Ti2ZrHf3N6 [No. 123]; r²SCAN; V/N 11.1 Å³ per atom